Formula	Space group	Case	experiment	Functional	Result
orthorhombic Li$_2$BeS$_2$	Ibam, #72	-	-	r2SCAN+rVV10	density 1.98 g/cm3; ΔE vs. competing phases 73 meV/atom; cohesion energy 3.99 eV/atom
NaMnCrCl6	P-31c	-	-	PBE	density 2.86 g/cm3; ΔE vs. competing phases 87 meV/atom; cohesion energy 3.19 eV/atom
chalcopyrite silver indium telluride	-	-	density = 6.08 g/cm³ (chalcopyrite), cohesive energy = 2.68 eV per atom (heat of atomization)	r2SCAN+rVV10	density 5.93 g/cm3; ΔE vs. competing phases -23 meV/atom; cohesion energy 3.03 eV/atom
orthorhombic LaPdSn	Pnma, #62	-	-	PBE	density 8.12 g/cm3; ΔE vs. competing phases 23 meV/atom; cohesion energy 4.62 eV/atom; DOS at E$_F$ 0.87 per eV per atom
orthorhombic Sr$_2$AlOsO$_6$	Cmmm, #65	-	-	r²SCAN	density 6.98 g/cm3; cohesion energy 5.80 eV/atom
Cr3Ir4O14	P42/mnm	-	-	r2SCAN+U	density 8.85 g/cm3; ΔE vs. competing phases -2 meV/atom; DOS at E$_F$ 0.22 per eV per atom
tetragonal ScHf$_2$Pt$_3$Sn$_3$	I-4m2, #119	NM calculation	-	PBE	density 11.33 g/cm3; cohesion energy 5.76 eV/atom; DOS at E$_F$ 0.44 per eV per atom
triclinic OsSi$_4$As$_4$	P1, #1	-	-	r²SCAN	density 5.89 g/cm3; ΔE vs. competing phases 36 meV/atom; cohesion energy 4.45 eV/atom